Computed values

## cubic Ti3Sb, -3% uniaxial strain along [110], other dimensions held
DFT (PBE) results
density of states within about 0.2 eV of the Fermi level: 1.628 states/eV per atom
energy relative to the unstrained cell: 7.978 meV/atom
uniaxial stress, positive in tension: -5.239 GPa

## cubic WO3 (space group Pm-3m, No. 221), +2.4% biaxial strain in the (001) plane
DFT (r2SCAN) results
lowest optical phonon at the zone centre (negative if imaginary): -384.7 cm⁻¹

## rhombohedral Mn3BiO8 (space group R-3m, No. 166)
DFT (PBE) results
volume: 13.1 Å³ per atom

## TiWO5 (space group Pmn21), -0.5% biaxial strain in the (010) plane
DFT (PBEsol) results
energy relative to the unstrained cell: 0.919 meV/atom
mean in-plane stress, positive in tension: -1.981 GPa